DFT results

Compound	Symmetry	System	Method	Remark	Result
layered hexagonal (held flat) AlN with Mg on 12.5% of the cation sites and compensating vacancies on 4.17% of the N sites	-	stress-free, one quasi-random Al42Mg6N46 cell	HSE06 on r2SCAN+rVV10 geometries	this method missed its lab check	computed band-gap energy (counting any defect levels) 1.1 eV
an O vacancy with 2 N in place of 2 O beside it near the interface of amorphous Al2O3 on β-Ga2O3(-201)	-	1.1 Å into the amorphous Al2O3 from interface 1	HSE	one site in one model; involves a charge at which two N have bonded as N2 or its anion; the defect moves or rebonds away from this site	total spin moment in charge state +2 0.00 Bohr magnetons
amorphous mixed oxide of indium, gallium and zinc in the atomic proportions 3:1:2	-	O atom (bonded to 3 In and 1 Ga; to 2 In and 2 Ga without the defect; 3.57 Å from the defect) at an O vacancy (charge +2; the missing O was bonded to 2 In, 1 Ga and 1 Zn; nearest metals In at 1.9 Å, Ga at 2.0 Å, In at 2.6 Å, In at 2.9 Å and Zn at 3.2 Å)	r²SCAN	such values missed their lab check; a learned potential made the glass; includes a lasting rearrangement of the glass	¹⁷O quadrupole coupling C_Q (eQV_zz/h) 2.23 MHz; η$_{Q}$ 0.52
monoclinic HfO2	P21/c	Ni on Hf's site, charge -2, 2 unpaired electrons	PBEsol (partly with r2SCAN force constants) + T-matrix	not checked against measurements; the defect's scattering is probably a little low; a charged defect's resonance can depend on the cell's size; leaves out scattering by the defect's spin or reorientation; the host's anharmonic force constants fit less well than usual	lowest resonant phonon-scattering frequency, sharp or broad, from the scattering phase shifts 3.0 THz